Computed values

Within DFT-PBEsol, Hg₂Zn₂STe₃ in P1, No. 1 is found to have an average volume per atom of 29 A^3/atom. CeCuOTe in P4/nmm, No. 129 was studied in DFT-PBEsol, where its spin polarisation in the vicinity of the Fermi level equals 98.55 % and its maximum atom-resolved spin moment equals 0.826 μ_B. A neutral Rh vacancy in YbRh2Si2 in I4/mmm (25-atom cell, from the pure elements) was studied in MACE-MPA-0 (machine-learned potential), where its E_form equals 2.8 eV. MgCdSe2 in P-4m2 was studied in DFT-HSE06, where its calculated widest gap in the density of states around E_F equals 2.437 eV and its calculated electronic gap between occupied and empty levels equals 2.437 eV.